First-principles data

compound & space group & case & method & remark & energy relative to the unstrained structure [meV per atom] & tension-positive uniaxial stress [GPa] \\
\hline
BaCaTi2O6 & P4mm & uniaxial strain ε = -1% along [110] & rigid-ion Morse (force field) & doubtful: it relaxed to a cell whose proportions differ from the given one's by over 8% & 0.990 & -2.638 \\